Crystal, System, Method, Remark, Nearest-neighbor distance from the molecule's H to surface N [Å], Nearest-neighbor distance from the molecule's S to surface H [Å], net molecular charge in the adsorbed state (Bader partitioning) [e]
non-crystalline Si3N4 with 4.3 surface NH2 and 4.3 surface NH per square nanometer, "CF3C2H4SH adsorbed, 1.16 nm² supercell", r²SCAN+rVV10, one patch of a glass that a learned potential made; the slab has a lower form, 2.03, 2.59, -0.05